Computed values

We ran HSEsol on tetragonal Nb-Rh-Cu compound NbRh₂Cu (P4/mmm) and found that its N(E) within ~0.4 eV of EF is 0.208 states/eV per atom.
We ran mBEEF on a neutral Hf vacancy (12-fold site) in Hf5Zr3N2 (C2/c) (40-atom cell) and found that its N(E) within ~0.4 eV of EF is 0.862 states/eV per atom.
We ran SG4 on bismuth at the germanium position (Bi_Ge) (site 1 of 3) in tetragonal La₂Cu₄Ge₃As (P4mm) (1/9 substitution) and found that its N(E) within ~0.4 eV of EF is 0.317 states/eV per atom.
When a neutral vacant oxygen site (Va_O) (4-fold site) in orthorhombic calcium iridium oxide Ca₂IrO₄ (Cmmm) (28-atom supercell) is calculated with vdW-DF2, the N(E) within ~0.4 eV of EF is 0.487 states/eV per atom.
When Li substituting for Ga in Au5AgGa (P4/mmm) (1 in 4) is calculated with r²SCAN, the N(E) within ~0.4 eV of EF is 0.287 states/eV per atom.
When a neutral As-on-Si antisite (site 1 of 2) in Y8Si5As (I-4) (28-atom cell) is calculated with HSE06, the N(E) within ~0.4 eV of EF is 0.583 states/eV per atom.
We ran HSE06 on a neutral vacant titanium site (Va_Ti) in hexagonal magnesium titanium carbide MgTi₂C (P6₃/mmc) (32-atom supercell) and found that its N(E) within ~0.4 eV of EF is 0.526 states/eV per atom.
When Cd substituting for Al in NbNi2Al (P63/mmc) (1 in 8) is calculated with OFR2 (remark: doubtful: the average over energy may be far from the value at the Fermi level itself, and can even change the other way), the N(E) within ~0.4 eV of EF is 0.585 states/eV per atom.
We ran PBEsol on molybdenum at the niobium position (Mo_Nb) (site 1 of 2) in hexagonal Nb₄B₂SnAs (P6̄m2) (1/16 substitution) and found that its N(E) within ~0.4 eV of EF is 0.354 states/eV per atom.
When tetragonal Zr-Cu-Ga-Pd compound Zr₈Cu₂GaPd (P422) is calculated with PBEsol, the N(E) within ~0.4 eV of EF is 1.203 states/eV per atom and the E_mix (ref. Zr₄CuGa and Zr₄CuPd, both I422) is 16.14 meV per atom.
When tetragonal Ti-Pd compound Ti₃Pd₅ (P4/mmm) is calculated with optB88-vdW, the N(E) within ~0.4 eV of EF is 0.781 states/eV per atom.
When a neutral Y vacancy in YRuGa (P-6m2) (36-atom cell) is calculated with HSE06, the N(E) within ~0.4 eV of EF is 0.482 states/eV per atom.
We ran optB88-vdW on monoclinic NbW₃S₃Se₅ (Cm) and found that its N(E) within ~0.4 eV of EF is 0.312 states/eV per atom.
When hexagonal Ca-Pd-Ga compound CaPd₂Ga₃ (P6/mmm) is calculated with HSE06, the N(E) within ~0.4 eV of EF is 0.349 states/eV per atom.
We ran BEEF-vdW on tetragonal hafnium zirconium carbide Hf₅Zr₂C₇ (I4/mmm) and found that its N(E) within ~0.4 eV of EF is 0.148 states/eV per atom.
When a neutral germanium antisite on the silicon site (Ge_Si) (site 5 of 7) in monoclinic GeSi₇C₇Sn (Cm) (48-atom supercell) is calculated with PBEsol, the N(E) within ~0.4 eV of EF is 0.082 states/eV per atom.
When monoclinic scandium tantalum carbide Sc₂Ta₃C₄ (C2/m) is calculated with PBEsol, the N(E) within ~0.4 eV of EF is 0.311 states/eV per atom.
When tetragonal magnesium nickel nitride MgNiN (P4₂/mmc) is calculated with r²SCAN, the N(E) within ~0.4 eV of EF is 0.586 states/eV per atom.
We ran HSE06 on a neutral C interstitial in LaCoC (P42/mmc) (24-atom cell) and found that its N(E) within ~0.4 eV of EF is 0.340 states/eV per atom.
We ran PBEsol on Ca2MgAu (P4/mmm) and found that its N(E) within ~0.4 eV of EF is 0.702 states/eV per atom.
When a neutral vacant copper site (Va_Cu) (site 4 of 6) in monoclinic Cu-Ga compound Cu₁₁Ga₃ (Pm) (28-atom supercell) is calculated with r²SCAN, the N(E) within ~0.4 eV of EF is 0.296 states/eV per atom.
We ran HSE06 on Y6Ga2O (Fm-3m) and found that its N(E) within ~0.4 eV of EF is 0.737 states/eV per atom.
We ran WC on orthorhombic barium copper phosphide BaCu₂P₄ (Fddd) and found that its N(E) within ~0.4 eV of EF is 0.176 states/eV per atom.
When Ti substituting for Pt in Pt2B (P63/mmc) (1 in 16) is calculated with LAK, the N(E) within ~0.4 eV of EF is 0.456 states/eV per atom.
When monoclinic Ni-Cu compound Ni₈Cu₃ (C2/m) is calculated with optPBE-vdW, the N(E) within ~0.4 eV of EF is 1.416 states/eV per atom, the DOS spin polarization near EF is -45.27 % and the highest spin moment of any atom is 0.559 μB.
When monoclinic La-Cu-Sn compound La₂CuSn₄ (Pm) is calculated with r²SCAN, the N(E) within ~0.4 eV of EF is 0.308 states/eV per atom.
We ran PBEsol on iridium at the platinum position (Ir_Pt) (site 2 of 3) in tetragonal Fe-Pt-Ni compound Fe₂Pt₅Ni₃ (P4/mmm) (x_Ir = 4%) and found that its N(E) within ~0.4 eV of EF is 1.294 states/eV per atom, its DOS spin polarization near EF is -20.31 %, its net spin magnetization integrated over the cell is 44.76 μB and its highest spin moment of any atom is 2.882 μB.
When a neutral vacant carbon site (Va_C) (site 8 of 8) in monoclinic W₃Si₅C₈ (Pm) (64-atom supercell) is calculated with r²SCAN, the N(E) within ~0.4 eV of EF is 0.320 states/eV per atom.
When niobium at the titanium position (Nb_Ti) in tetragonal Ti-V-Sn compound TiV₂Sn (P4₂/mmc) (x_Nb = 25%) is calculated with r²SCAN (remark: doubtful: the cells may differ in a second way, such as a distortion that only some of them made, so their differences needn't come from the stated change), the N(E) within ~0.4 eV of EF is 1.251 states/eV per atom.
We ran optB88-vdW on trigonal Nb₂VCN₂ (P3m1) and found that its N(E) within ~0.4 eV of EF is 0.444 states/eV per atom.
We ran PBEsol on Mn substituting for Ni (next to 3 Cr and 9 Ni) in CrNi5 (P-62m) (1 in 30) (remark: doubtful) and found that its N(E) within ~0.4 eV of EF is 1.487 states/eV per atom, its DOS spin polarization near EF is 7.01 %, its net spin magnetization integrated over the cell is 3.076 μB and its highest spin moment of any atom is 2.175 μB.
When lead at the antimony position (Pb_Sb) (site 3 of 3) in monoclinic platinum tin antimonide Pt₂SnSb₃ (Pm) (x_Pb = 4.17%) is calculated with PBEsol, the N(E) within ~0.4 eV of EF is 0.285 states/eV per atom.